Simulation summary

We ran r²SCAN on HSE06 geometries on the (Ti_Si–Cl_C) defect complex in 4H-SiC (4H polytype, charge +2, spin 1/2, on the quasi-cubic site of C and the quasi-cubic site of Si, about Cs symmetry, nucleus: C with 3 Si at 1.82 to 1.85 Å and 1 Ti at 2.03 Å, 2.03 Å from the atom with the most spin, mean of 2 alike) and found that its net spin on the atom (in its Voronoi cell) is 0.029 electrons.
We ran DD-PBE0 on HSE06 geometries on a Ti_Hf center in ferroelectric orthorhombic HfO₂ (charge +2, spin 1, about C1 symmetry, nucleus: Ti with 7 O at 1.91 to 2.25 Å, part of the defect, 2.25 Å from the atom with the most spin) (remark: a lower, rearranged state exists; the electron may be partly the host's own) and found that its net spin on the atom (in its Voronoi cell) is -0.055 electrons.
We ran r²SCAN on HSE06 geometries on the (Y_Hf–Ti_Hf) defect complex in ordered Hf₀.₅Zr₀.₅O₂ [Pc, no. 7] (polar orthorhombic phase, Hf and Zr in alternate (001) planes, charge 0, spin 1/2, about C1 symmetry, nucleus: Hf with 7 O at 2.09 to 2.21 Å, 2.13 Å from the atom with the most spin) (remark: a lower, rearranged state exists) and found that its net spin on the atom (in its Voronoi cell) is -0.009 electrons.
We ran DD-PBE0 on HSE06 geometries on Cr on Ga's site in zinc-blende GaP [F-43m] (charge 0, spin 3/2, about C3v symmetry, nucleus: P with 4 Ga at 2.36 to 2.37 Å, 5.93 Å from the atom with the most spin, mean of 6 alike) and found that its net spin on the atom (in its Voronoi cell) is -0.010 electrons.
When the (Liᵢ–Zn_Si) defect complex in Si (charge 0, spin 1/2, about C1 symmetry, nucleus: Si with 4 Si at 2.36 to 2.37 Å, 3.82 Å from the atom with the most spin) is calculated with HSE06 hybrid DFT (remark: probably depends on the cell's size), the net spin on the atom (in its Voronoi cell) is 0.032 electrons, the net s spin on the atom (in its PAW sphere) is 0.001 electrons, the net p spin on the atom (in its PAW sphere) is 0.014 electrons and the net d spin on the atom (in its PAW sphere) is 0.001 electrons.
We ran HSE06 hybrid DFT on the (Zr_Al–Zr_Al) defect complex in sapphire (Al₂O₃) (charge +1, spin 1/2, about D3 symmetry, nucleus: Zr with 6 O at 2.02 to 2.16 Å, part of the defect and with the most spin, mean of 2 alike) and found that its net spin on the atom (in its Voronoi cell) is 0.350 electrons, its net s spin on the atom (in its PAW sphere) is 0.029 electrons, its net p spin on the atom (in its PAW sphere) is -0.002 electrons, its net d spin on the atom (in its PAW sphere) is 0.267 electrons and its net f spin on the atom (in its PAW sphere) is 0.002 electrons.
We ran DD-PBE0 on HSE06 geometries on a Pt_Ga center in GaAs (charge 0, spin 3/2, about Td symmetry, nucleus: Ga with 4 As at 2.45 to 2.46 Å, 3.99 Å from the atom with the most spin, mean of 12 alike) (remark: the ground state is unsure) and found that its net spin on the atom (in its Voronoi cell) is 0.028 electrons.
When the (V_O–F_O) defect complex in hexagonal La₂O₃ [P3̄m1, no. 164] (charge -3, spin 1, on the O site with 6 La at a mean 2.73 Å and the O site with 4 La at a mean 2.39 Å, about C1 symmetry, nucleus: La with 6 O at 2.41 to 3.16 Å, 3.75 Å from the atom with the most spin) is calculated with PBEsol on HSE06 geometries (remark: the ground state is unsure), the net spin on the atom (in its Voronoi cell) is 0.232 electrons.